Simulation summary

Within DFT-r2SCAN, the (010) surface of Sn5S6 (space group C2/m) (11.2 Å film) is found to have a ⟨d_NN⟩ of 2.567 Å, an extent of the slab's atomic coordinates along the surface normal of 9.496 Å and a closest atom–atom distance of 2.425 Å.
The (010) surface plane of Cs2BaSn2S4 (space group C2/m) (8.3 Å thick) was studied in HISS (remark: doubtful: it includes the strain energy of another functional's geometry), where its surface formation energy equals 0.14 J/m^2.
Sc3Ag2Ga4 (space group C2/m) was studied in DFT-HSE06, where its density of states within about 0.2 eV of the Fermi energy equals 0.424 states/eV per atom.
The (001) surface of Nb5Ru6Pt (space group Immm) (19.0 Å film) was studied in HISS, where its density of states within about 0.2 eV of the Fermi energy equals 0.478 states/eV per atom.
The (101) surface plane of Sc3RhNi2 (space group P4/mmm) (9.0 Å thick) was studied in DFT-HSE06, where its theoretical band gap equals 0.00 eV.
Within DFT-PBEsol, Ag on the Hg site (site 1 of 3) in wattersite CrHg5O6 (substitution level 1/10) is found to have a net spin magnetic moment per cell of 0.999 μ_B and a max. atomic spin moment m_s of 0.379 μ_B.
The (110) surface plane of Ti3RuZn2 (space group P4/mmm) (10.9 Å thick) was studied in DFT (LDA), where its electron work function equals 4.59 eV.
Within DFT-HSE06, La on the Ba site in antiperovskite Ba3SnO (with 8.33% lanthanum) is found to have a theoretical gap between the highest occupied and lowest unoccupied levels of 0.000 eV.
A neutral vacancy on the Se sublattice (next to 1 Mn and 2 Sn) in a sheet of MnSnSe4 (vs. pure elements, 36 atoms/cell) was studied in MACE-MPA-0 (machine-learned potential), where its ΔE_f equals 0.82 eV.
A neutral Li interstitial in Ti2WMoTe8 (space group Pmm2) (24-atom cell) was studied in DFT-HSE06, where its density of states within about 0.4 eV of the Fermi energy equals 0.303 states/eV per atom.
The (101) surface plane of Zr3Fe2Cu (space group P4/mmm) (8.9 Å thick) was studied in DFT-HSE06, where its density of states within about 0.2 eV of the Fermi energy equals 0.488 states/eV per atom.
Al on the Ge site in a sheet of GeSe (germanium(II) selenide) (with 3.7% aluminum) was studied in DFT-PBEsol, where its theoretical gap between the highest occupied and lowest unoccupied levels equals 0.882 eV.